Calculated properties

[HSE06] CuInHfSe3 (space group Cmcm, no. 63): calculated least direct gap = 1.14 eV, calculated band gap with spin-orbit coupling = 1.09 eV
[r2SCAN] Sr3Ru8O16 (space group P-1, no. 2) (remark: the magnetic order is undecided): net moment = 0.07 μB/atom